Simulation summary

Task: estimate the DFT-PBE result for Fe2Cr3S6 (R-3).
Answer: largest atomic moment 2.86 μB, magnetisation 0.14 T, size of the spin polarisation at Fermi level 96 % and lead of parallel spins over the best other order -132 meV per magnetic atom

Q: What does DFT-r2SCAN give for LiGdAl4 (F-43m, no. 216)?
A: The volume is 19.5 Å³/atom.

Q: What does DFT-r2SCAN give for RhPdAs (Pnma)?
A: The net moment is 0.00 μB/atom.

Task: estimate the DFT-HSE06 result for ZrSeCl (P-1, no. 2).
Answer: theoretical band gap 0.00 eV

Task: estimate the r2SCAN+rVV10 result for Rb5Au3S4 (C2, no. 5).
Answer: shear modulus 5 GPa and Young's modulus 14 GPa

Task: estimate the DFT-r2SCAN result for Gd2Ir11B7 (Pm).
Answer: largest atomic moment 7.12 μB, magnetisation 0.65 T, size of the spin polarisation at Fermi level 9 % and lead of parallel spins over the best other order 0.0 meV per magnetic atom

Q: What does r2SCAN+rVV10 give for RbIn2Cl2F5 (I4/mmm)?
A: The bulk modulus is 26 GPa.

Task: estimate the r2SCAN+U result for LuZnFeO4 (R3m, no. 160).
Answer: volume 12.2 Å³/atom

Q: What does LAK give for Na2LiP (P63/mmc, no. 194)?
A: The energy of formation is -0.57 eV/atom.

Task: estimate the DFT-r2SCAN result for YCoSn (F-43m, no. 216).
Answer: density 6.43 g/cm³, energy above competing phases 184 meV/atom, cohesive energy 4.42 eV/atom and states at Fermi level 0.30 per eV per atom

Q: What does DFT-r2SCAN give for CoAlSi (Pnma, no. 62)?
A: The largest atomic moment is 0.27 μB, the magnetisation is 0.07 T, the size of the spin polarisation at Fermi level is 50 % and the lead of parallel spins over the best other order is 10 meV per magnetic atom.

Task: estimate the DFT-r2SCAN result for Li4Cd5Se4S3 (I-4m2, no. 119) (without spin polarization).
Answer: density 4.44 g/cm³ and cohesive energy 2.94 eV/atom